polar orthorhombic HfO₂ (Pca2₁, #29), Hᵢ-Ta_{Hf} pair, defect charge -1, electron spin 1/2, point symmetry ~C1 | PBEsol on HSE06 geometries (remark: the electron may be partly the host's own) | total hydrogen spin population: 0.05 electrons | total hafnium spin population: 0.12 electrons | total oxygen spin population: 0.26 electrons | total tantalum spin population: 0.57 electrons